Calculated properties

r2SCAN molecular dynamics gives the recoil ejection of H2O from the surface of reconstructed OH-terminated a-Al2O3 surface (whole H2O group kicked along the outward surface normal, 1 O–Al bond to the surface, group's O atom 1.98 Å below the topmost atom, 1.11 nm² cell, 0 K) (remark: not checked against measurements; may be off, as the trajectory didn't conserve energy well; a learned potential made the glass) an estimated outward kinetic energy Ek retained by H2O after ejection by a recoil of 1.923 eV of 0.01 eV.